Computed values

DFT (PBE) run on PbGeO₄, (010)-oriented slab, t_film ≈ 10 Å, surface ∥ parent {110}_tet finished: ionization potential = 7.14 eV
DFT (PBE) run on GaAl₄AsSb₄ (space group P1, #1), (010) facet, t_film = 6.5 Å finished: ionization potential = 4.94 eV
r2SCAN+D4 run on alpha-MgH2 (space group P42/mnm), (001) surface, 4.5 Å film finished: ionization potential = 5.25 eV
PBE0 run on YSc₂N₃ (space group C2/m, #12), (010) facet, t_film = 14.8 Å finished: ionization potential = 3.61 eV
DFT (PBE) run on HfSiO4 (space group I41/amd), (110) surface, 7.0 Å film finished: ionization potential = 7.84 eV
MS2 run on Ge₄H, nanosheet, Cl substitution at the outermost H sites finished: ionization potential = 6.13 eV
DFT (PBEsol) run on In₂GaAs₂Sb (space group Imm2, #44), (100) facet, t_film = 4.3 Å finished: ionization potential = 5.04 eV
HSE06@PBE run on GaAl₂P₃, (010)-oriented slab, ~12 Å thick ({110} of the parent cubic lattice), outermost P replaced by Sb finished: ionization potential = 4.52 eV